Within r2SCAN meta-GGA, Co1 Ga3 Ge2 Sc3 (P-62m) is found to have an elastic stiffness C11 of 191 GPa, an elastic stiffness C12 of 58.8 GPa, an elastic stiffness C13 of 64.3 GPa, an elastic stiffness C33 of 208 GPa and an elastic stiffness C44 of 95.0 GPa. Within r2SCAN meta-GGA, F8 Pd2 Sr1 (C2/m) is found to have an elastic stiffness C11 of 66.1 GPa, an elastic stiffness C12 of 32.7 GPa, an elastic stiffness C13 of 18.5 GPa, an elastic stiffness C22 of 127 GPa, an elastic stiffness C23 of 31.1 GPa and an elastic stiffness C33 of 92.6 GPa.